Computed values

Task: estimate the ωB97M(2)//PBE0-D3(BJ) result for the gas-phase reaction BCl2(OSiH3) → BCl2 + OSiH3 (remark: not checked against measurements).
Answer: bond dissociation enthalpy at 298 K 627.0 kJ mol⁻¹

Q: What does r2SCAN-D4//PBE0-D3(BJ) give for the gas-phase reaction Ir(MeCp)(cod) → Ir(MeCp) + cod (cod: 1,5-cyclooctadiene) (remark: not checked against measurements)?
A: The bond dissociation enthalpy at 298 K is 493.4 kJ mol⁻¹.

Task: estimate the CCSD(T)//PBE0-D3(BJ) result for the gas-phase reaction SiHEt3 → SiEt3 + H.
Answer: bond dissociation enthalpy at 298 K 393.2 kJ mol⁻¹

Q: What does PBE0-D3(BJ) give for the gas-phase reaction AlHCl2 → AlHCl + Cl (remark: not checked against measurements)?
A: The bond dissociation enthalpy at 298 K is 480.1 kJ mol⁻¹ and the reaction entropy at 298 K and 1 bar is 135 J/(mol K).

Task: estimate the CCSD(T)//PBE0-D3(BJ) result for the gas-phase reaction BiMe2Br → BiMe2 + Br (remark: not checked against measurements).
Answer: bond dissociation enthalpy at 298 K 275.3 kJ mol⁻¹

Q: What does r2SCAN-D4//PBE0-D3(BJ) give for the gas-phase reaction HfF4(NH3) → HfF4 + NH3 (remark: not checked against measurements)?
A: The bond dissociation enthalpy at 298 K is 97.7 kJ mol⁻¹.

Q: What does CCSD(T)//PBE0-D3(BJ) give for the gas-phase reaction AsH2(vinyl) → AsH2 + vinyl (remark: not checked against measurements)?
A: The bond dissociation enthalpy at 298 K is 297.9 kJ mol⁻¹.

Task: estimate the PBE0-D3(BJ) result for the gas-phase reaction Bi(nPr)Cl2 → BiCl2 + nPr (remark: not checked against measurements).
Answer: bond dissociation enthalpy at 298 K 197.7 kJ mol⁻¹ and reaction entropy at 298 K and 1 bar 185 J/(mol K)

Task: estimate the PBE0-D3(BJ) result for the gas-phase reaction S(NH2)2 → S(NH2) + NH2 (remark: not checked against measurements).
Answer: bond dissociation enthalpy at 298 K 247.7 kJ mol⁻¹ and reaction entropy at 298 K and 1 bar 168 J/(mol K)

Task: estimate the r2SCAN-D4//PBE0-D3(BJ) result for the gas-phase reaction NbF → Nb + F (remark: not checked against measurements; spin-orbit coupling is treated only roughly).
Answer: bond dissociation enthalpy at 298 K 561.2 kJ mol⁻¹

Task: estimate the PBE0-D3(BJ) result for the gas-phase reaction Hf(OMe)4(NCMe) → Hf(OMe)4 + MeCN (NCMe: acetonitrile) (remark: not checked against measurements).
Answer: bond dissociation enthalpy at 298 K 25.2 kJ mol⁻¹ and reaction entropy at 298 K and 1 bar 123 J/(mol K)

Q: What does ωB97M(2)//PBE0-D3(BJ) give for the gas-phase reaction ZnH(OEt) → Zn(OEt) + H?
A: The bond dissociation enthalpy at 298 K is 341.0 kJ mol⁻¹.

Task: estimate the r2SCAN-D4//PBE0-D3(BJ) result for the gas-phase reaction SnMe2(OMe)2 → SnMe(OMe)2 + Me.
Answer: bond dissociation enthalpy at 298 K 251.5 kJ mol⁻¹

Q: What does r2SCAN-D4//PBE0-D3(BJ) give for the gas-phase reaction BBr3(NCMe) → BBr3 + MeCN (NCMe: acetonitrile) (remark: this method missed its lab check)?
A: The bond dissociation enthalpy at 298 K is 48.6 kJ mol⁻¹.

Task: estimate the ωB97M-V//PBE0-D3(BJ) result for the gas-phase reaction AlF3 → AlF2 + F (remark: not checked against measurements).
Answer: bond dissociation enthalpy at 298 K 644.4 kJ mol⁻¹, ΔG (298 K, 1 bar) 601 kJ mol⁻¹, ΔG (500 K, 1 bar) 571 kJ mol⁻¹ and ΔG (700 K, 1 bar) 541 kJ mol⁻¹

Q: What does ωB97M(2)//PBE0-D3(BJ) give for the gas-phase reaction BMe2(Me-amd) → BMe(Me-amd) + Me (Me-amd: N,N'-dimethylacetamidinato) (remark: not checked against measurements)?
A: The bond dissociation enthalpy at 298 K is 344.5 kJ mol⁻¹.

Task: estimate the ωB97M-V//PBE0-D3(BJ) result for the gas-phase reaction WO(NEtMe)4 → WO(NEtMe)3 + NEtMe (remark: not checked against measurements).
Answer: bond dissociation enthalpy at 298 K 225.9 kJ mol⁻¹, ΔG (298 K, 1 bar) 152 kJ mol⁻¹, ΔG (500 K, 1 bar) 102 kJ mol⁻¹ and ΔG (700 K, 1 bar) 54 kJ mol⁻¹

Task: estimate the ωB97M-V//PBE0-D3(BJ) result for the gas-phase reaction SnCl4(OMe2) → SnCl4 + Me2O (remark: not checked against measurements).
Answer: bond dissociation enthalpy at 298 K 37.8 kJ mol⁻¹, ΔG (298 K, 1 bar) -5 kJ mol⁻¹, ΔG (500 K, 1 bar) -36 kJ mol⁻¹ and ΔG (700 K, 1 bar) -66 kJ mol⁻¹

Task: estimate the r2SCAN-D4//PBE0-D3(BJ) result for the gas-phase reaction Ta(SiH3)F4 → TaF4 + SiH3 (remark: not checked against measurements).
Answer: bond dissociation enthalpy at 298 K 214.7 kJ mol⁻¹

Q: What does PBE0-D3(BJ) give for the gas-phase reaction SiHMe3 → SiHMe2 + Me?
A: The bond dissociation enthalpy at 298 K is 368.9 kJ mol⁻¹ and the reaction entropy at 298 K and 1 bar is 171 J/(mol K).

Q: What does r2SCAN-D4//PBE0-D3(BJ) give for the gas-phase reaction HfBr(NMe2)3 → Hf(NMe2)3 + Br (remark: not checked against measurements)?
A: The bond dissociation enthalpy at 298 K is 477.4 kJ mol⁻¹.

Q: What does r2SCAN-D4//PBE0-D3(BJ) give for the gas-phase reaction SiF3(dmp) → SiF3 + dmp (dmp: 3-dimethylaminopropyl) (remark: not checked against measurements)?
A: The bond dissociation enthalpy at 298 K is 399.4 kJ mol⁻¹.

Task: estimate the PBE0-D3(BJ) result for the gas-phase reaction NiCp(allyl) → Ni(allyl) + Cp (remark: not checked against measurements).
Answer: bond dissociation enthalpy at 298 K 366.5 kJ mol⁻¹ and reaction entropy at 298 K and 1 bar 206 J/(mol K)

Task: estimate the PBE0-D3(BJ) result for the gas-phase reaction PMe2(OiPr) → PMe2 + OiPr (remark: not checked against measurements).
Answer: bond dissociation enthalpy at 298 K 338.9 kJ mol⁻¹ and reaction entropy at 298 K and 1 bar 184 J/(mol K)